Calculated properties

## substitutional aluminum on the silicon site in the vicinity of the polar-face 4H-SiC/SiO$_{2}$ interface, 3.2 Å into the 4H-SiC from interface 1, the Si face, (0001), of 4H-SiC against SiO2
r²SCAN results
remark: one site in one model; shallow levels aren't counted
stable charge across the gap of 4H-SiC: -1 e